vacant O site with 2 of the surrounding O atoms replaced by 2 N near the SiO2/InGaZnO4 interface (both amorphous, model 2), 0.5 angstroms inside the InGaZnO4 (amorphous) from interface 1
functional: TASK
remark: one site in one model; shallow levels aren't counted
stable charge state q at EF = EV (amorphous InGaZnO4): 1 e
stable charge state with the Fermi level at the conduction band minimum of a-InGaZnO4: 0.00 e

extra O atom at an interstitial site near the amorphous Al2O3/amorphous InGaZnO4 interface, 3.9 Å into the amorphous InGaZnO4 from interface 1, bonded to 1 Ga + 2 O at charge +2, bonded to 1 Ga + 2 In at charge -2
functional: HSE06
remark: one site in one model; shallow levels aren't counted; its depth differs with its charge
stable charge state q at EF = EV (amorphous InGaZnO4): 2 e
stable charge state with the Fermi level at the conduction band minimum of a-InGaZnO4: -2 e